DFT results

With PBEsol+DMFT at 600 K with J = 0 eV and a fixed double counting, paramagnetic, we obtain for Mn3Co8Si5 [Pm-3m] (j: 0.0, double counting: fixed, bands: pbesol, kelvin: 600) a paramagnetic DMFT band gap of 0.0 eV, a m*/m_band (DMFT) of 1.60, a DMFT-calculated electronic heat capacity coefficient per f.u. of 173.4 mJ/(mol K²), a largest dynamically screened local magnetic moment along a single axis in the paramagnetic phase (DMFT) of 0.53 Bohr magnetons and a maximum root-mean-square z component of the instantaneous local moment in DMFT of 1.61 Bohr magnetons. With PBEsol+DMFT at 600 K with a fixed double counting, paramagnetic, we obtain for Mn4Co5Ga [P4/mmm] a paramagnetic DMFT band gap of 0.0 eV, a maximum root-mean-square z component of the instantaneous local moment in DMFT of 3.53 Bohr magnetons and a largest dynamically screened local magnetic moment along a single axis in the paramagnetic phase (DMFT) of 3.31 Bohr magnetons. Calculations on LaNi5P3 [Cmcm] with PBEsol+DMFT at 600 K with a fixed double counting, paramagnetic yield a paramagnetic DMFT band gap of 0.0 eV, a m*/m_band (DMFT) of 1.27, a DMFT-calculated electronic heat capacity coefficient per f.u. of 19.3 mJ/(mol K²), a maximum root-mean-square z component of the instantaneous local moment in DMFT of 1.00 Bohr magnetons and a largest dynamically screened local magnetic moment along a single axis in the paramagnetic phase (DMFT) of 0.10 Bohr magnetons. With PBEsol+DMFT at 600 K with a fixed double counting, paramagnetic, we obtain for Cr3AlC2 [P6_3/mmc] a paramagnetic DMFT band gap of 0.0 eV, a m*/m_band (DMFT) of 1.80, a DMFT-calculated electronic heat capacity coefficient per f.u. of 33.2 mJ/(mol K²), an instantaneous local moment from dynamical mean-field theory of 2.088 Bohr magnetons and a long-lived local magnetic moment (DMFT) of 0.78 Bohr magnetons. Calculations on Ca2Pt2Ge [C2/c] with r2SCAN+DMFT at 600 K with a fixed double counting, paramagnetic yield a paramagnetic DMFT band gap of 0.0 eV, a m*/m_band (DMFT) of 1.01, a DMFT-calculated electronic heat capacity coefficient per f.u. of 4.8 mJ/(mol K²), a maximum root-mean-square z component of the instantaneous local moment in DMFT of 0.77 Bohr magnetons and a largest dynamically screened local magnetic moment along a single axis in the paramagnetic phase (DMFT) of 0.00 Bohr magnetons. With r2SCAN+DMFT at 600 K with a fixed double counting, paramagnetic, we obtain for Co21Ga2B6 [Fm-3m] a paramagnetic DMFT band gap of 0.0 eV, a maximum root-mean-square z component of the instantaneous local moment in DMFT of 1.55 Bohr magnetons and a largest dynamically screened local magnetic moment along a single axis in the paramagnetic phase (DMFT) of 0.43 Bohr magnetons. With r2SCAN+DMFT at 600 K with a fixed double counting, paramagnetic, we obtain for La2Co2Ag [P4/mbm] (double counting: fixed, bands: r2scan, kelvin: 600) a paramagnetic DMFT band gap of 0.0 eV, a m*/m_band (DMFT) of 1.49 and a long-lived local magnetic moment (DMFT) of 0.40 Bohr magnetons. Calculations on Ta2Cr3B4 [P2_1/c] with r2SCAN+DMFT at 600 K with a fixed double counting, paramagnetic yield a paramagnetic DMFT band gap of 0.0 eV, a m*/m_band (DMFT) of 1.20, a DMFT-calculated electronic heat capacity coefficient per f.u. of 11.3 mJ/(mol K²), a maximum root-mean-square z component of the instantaneous local moment in DMFT of 1.84 Bohr magnetons and a largest dynamically screened local magnetic moment along a single axis in the paramagnetic phase (DMFT) of 0.18 Bohr magnetons. With r2SCAN+DMFT at 600 K with a fixed double counting, paramagnetic, we obtain for TiVTc2 [Fm-3m] (double counting: fixed, bands: r2scan, kelvin: 600) a paramagnetic DMFT band gap of 0.0 eV, a m*/m_band (DMFT) of 1.11, a DMFT-calculated electronic heat capacity coefficient per f.u. of 8.4 mJ/(mol K²), a long-lived local magnetic moment (DMFT) of 0.09 Bohr magnetons and an instantaneous local moment from dynamical mean-field theory of 1.767 Bohr magnetons. With r2SCAN+DMFT at 600 K with a fixed double counting, paramagnetic, we obtain for Ti10Ga3Sb3 [Fmm2] (double counting: fixed, bands: r2scan, kelvin: 600) a paramagnetic DMFT band gap of 0.0 eV, a m*/m_band (DMFT) of 1.22, a DMFT-calculated electronic heat capacity coefficient per f.u. of 26.2 mJ/(mol K²), a long-lived local magnetic moment (DMFT) of 0.18 Bohr magnetons and an instantaneous local moment from dynamical mean-field theory of 1.633 Bohr magnetons. With PBEsol+DMFT at 600 K with a fixed double counting, paramagnetic, we obtain for ZrTi2O [Cmmm] a paramagnetic DMFT band gap of 0.0 eV, a m*/m_band (DMFT) of 1.13, a DMFT-calculated electronic heat capacity coefficient per f.u. of 7.6 mJ/(mol K²), an instantaneous local moment from dynamical mean-field theory of 1.589 Bohr magnetons and a long-lived local magnetic moment (DMFT) of 0.11 Bohr magnetons. Calculations on cubic perovskite BaNbO3 (j: 0.1, double counting: following, bands: pbesol, kelvin: 600) with PBEsol+DMFT at 600 K with J = 0.1 eV, paramagnetic yield a paramagnetic DMFT band gap of 0.0 eV, a m*/m_band (DMFT) of 1.24, a DMFT-calculated electronic heat capacity coefficient per f.u. of 4.5 mJ/(mol K²), a largest dynamically screened local magnetic moment along a single axis in the paramagnetic phase (DMFT) of 0.15 Bohr magnetons and a maximum root-mean-square z component of the instantaneous local moment in DMFT of 1.43 Bohr magnetons.